First-principles data

compound, space group, functional, result
CdAs2 (cadmium diarsenide), I4122, r²SCAN, bulk modulus B_0 44 GPa
FeGaAl, I4mm, r²SCAN, volume 12.9 Å3/atom
CaRuB, P4/nmm, "phonons alone in r²SCAN, at 300 K", electron mean free path λ at 300 K (r2SCAN) 9.4 nm
HfSnO4, P2/c, r²SCAN, volume 12.0 Å3/atom
NaLa5Te8, I-4, "an optimally tuned hybrid (PBE-based, with a spin-orbit correction)", computed difference between the minimum direct gap and the fundamental gap with the optimally tuned hybrid functional 0.00 eV
Ag2ZnSiTe4, I-4, HSE, computed band gap 1.53 eV
UAlGe2, P4/mmm, r²SCAN, magnetic moment 0.00 μ_B/atom
Ni2V4O9, Cc, r²SCAN, computed band gap 0.00 eV
SrAu2S2, I41/amd, Boltzmann equation in r²SCAN, "off-diagonal share of the lattice thermal conductivity at 300 K from r2SCAN Boltzmann transport 7.72 %; r2SCAN anisotropy ratio (max/min) of the lattice thermal conductivity κ_L at 300 K 1.4; κ_lat along the lowest-conductivity axis (T = 300 K, r²SCAN) 1.37 W/m-K; mean fractional phonon linewidth ⟨Γ/ω⟩ at T = 300 K from r²SCAN 2.7 %; lattice thermal conductivity (κ_xx + κ_yy + κ_zz)/3 at 300 K (r2SCAN, BTE) 1.73 W/m-K"
Cu2AlBSe4, I-4, Boltzmann equation in r²SCAN, "off-diagonal share of the lattice thermal conductivity at 300 K from r2SCAN Boltzmann transport 2.58 %; lattice thermal conductivity anisotropy ratio κ_max/κ_min at 300 K (BTE, r2SCAN) 1.10; worst-direction phonon thermal conductivity k_ph at 300 K (Boltzmann transport, r2SCAN) 4.87 W/m-K; r2SCAN BTE mode-averaged phonon linewidth normalized by frequency at 300 K 1.96 %; lattice thermal conductivity (κ_xx + κ_yy + κ_zz)/3 at 300 K (r2SCAN, BTE) 5.04 W/m-K"
RbK2Ho(PO4)2, P-3m1, r²SCAN, volume 15.2 Å3/atom
LiClO4 (lithium perchlorate), Cmcm, HSE, computed band gap 8.32 eV
Ba3Nb2O8, R-3, r²SCAN, magnetic moment 0.00 μ_B/atom
Sr2CdP2, Cmc21, r²SCAN+rVV10, volume 26.7 Å3/atom
Zr2FeGe2, C2/m, r²SCAN, computed band gap 0.00 eV
Y6FeBi2(10-10), P-62m, r²SCAN, surface formation energy 0.83 J/m2